Simulation summary

r2SCAN run on Zr3Mn2Pt (P4/mmm) finished: average volume of zirconium atoms by Bader partitioning = 16.0 Å³, average volume of manganese atoms by Bader partitioning = 19.8 Å³, average volume of platinum atoms by Bader partitioning = 24.4 Å³